DFT results

magnesium rhodium silicide (MgRh₆Si₄) in No. 187, neutral Si vacancy defect (9-fold site), 33-atom host supercell, chemical potentials taken from the elemental phases | r2SCAN+D3(BJ) | defect formation enthalpy ΔH_f 5.08 eV
Hf₂VS₄Se₂ in No. 164, neutral vanadium vacancy defect, 36-atom host supercell, chemical potentials taken from the elemental phases | rVV10 | defect formation enthalpy ΔH_f 3.36 eV
Sr3Zn8Ga3 in P-1, neutral Zn interstitial, 28-atom cell, from the pure elements | PET-MAD-S 1.6 (machine-learned potential) | defect formation enthalpy ΔH_f -0.42 eV
Mg₃Y₃PdAuCu in No. 143, neutral Y-on-Mg antisite, 27-atom host supercell, chemical potentials taken from the elemental phases | DFT (r2SCAN) | defect formation enthalpy ΔH_f 0.56 eV
CaIn₂Bi intermetallic in No. 123, neutral Ca vacancy defect, 32-atom host supercell, chemical potentials taken from the elemental phases | hybrid DFT (HSE06) (remark: doubtful: it includes the strain energy of another functional's geometry) | defect formation enthalpy ΔH_f 1.96 eV
La₆Ge₂AsTe₃ in No. 2, neutral La vacancy defect (next to 2 As, 1 Ge and 3 Te), 36-atom host supercell, chemical potentials taken from the elemental phases | DFT (r2SCAN) | defect formation enthalpy ΔH_f 4.16 eV
Ca5InSi2 in Fmmm, neutral In vacancy, 32-atom cell, from the pure elements | DFT (r2SCAN) | defect formation enthalpy ΔH_f 1.57 eV
ordered In₀.₇₅Ga₀.₂₅As in No. 160, neutral H interstitial defect, 48-atom host supercell, chemical potentials taken from the elemental phases | DFT-PBEsol (remark: doubtful) | defect formation enthalpy ΔH_f 1.00 eV
Rb2AsP2 in Fmmm, neutral Rb vacancy (8-fold site), 50-atom cell, from the pure elements | DFT (r2SCAN) | defect formation enthalpy ΔH_f 1.89 eV
strontium nickel silicide (SrNi₃Si₂) in No. 194, neutral Si vacancy defect, 36-atom host supercell, chemical potentials taken from the elemental phases | MS-B86bl (remark: doubtful: it includes the strain energy of another functional's geometry) | defect formation enthalpy ΔH_f 2.73 eV
Fe₂P₂O₇ in No. 12, neutral O vacancy defect (site 1 of 3), 33-atom host supercell, chemical potentials taken from the elemental phases | DFT (r2SCAN) (remark: doubtful: the cells may be in different spin or electronic states, so their differences needn't come from the stated change) | defect formation enthalpy ΔH_f 3.59 eV
B₃Si in No. 74, neutral Si vacancy defect (site 2 of 2), B-rich limit, 32-atom supercell | DFT-PBEsol | defect formation enthalpy ΔH_f 3.23 eV
Mo₃S₃Br in No. 148, neutral Br-on-Mo antisite, 28-atom host supercell, chemical potentials taken from the elemental phases | PET-OMat-S (machine-learned potential) | defect formation enthalpy ΔH_f 3.83 eV
Al₅N₄P in No. 119, neutral P-on-N antisite (site 1 of 2), 50-atom host supercell, chemical potentials taken from the elemental phases | DFT (r2SCAN) | defect formation enthalpy ΔH_f 2.58 eV
copper germanide (CuGe) in No. 194, neutral Ge vacancy defect, Ge-rich limit, 32-atom supercell | PET-OMat-S (machine-learned potential) | defect formation enthalpy ΔH_f 0.96 eV
Hg₂Zn₅Se₂Te₅ in No. 1, neutral Zn vacancy defect (site 5 of 5), 28-atom host supercell, chemical potentials taken from the elemental phases | AM05 (remark: doubtful: it includes the strain energy of another functional's geometry) | defect formation enthalpy ΔH_f 2.19 eV